First-principles data

According to DFT (PBEsol), Hf2Co3NiSi4 in C222 has a heat of formation of -0.8 eV atom⁻¹. At the optB86b-vdW level, Y3RuGa3Ge2 in P-62m (remark: doubtful: it includes the strain energy of another functional's geometry) shows a heat of formation of -0.8 eV atom⁻¹. At the r2SCAN meta-GGA level, Y2AuZn in Fm-3m shows a heat of formation of -0.7 eV atom⁻¹. At the r2SCAN meta-GGA level, Sr₂NiO₂Cl₂ in I4/mmm, tetragonal (in the ferromagnetic phase) (remark: doubtful: it includes the strain energy of another functional's geometry) shows a heat of formation of -2.4 eV atom⁻¹.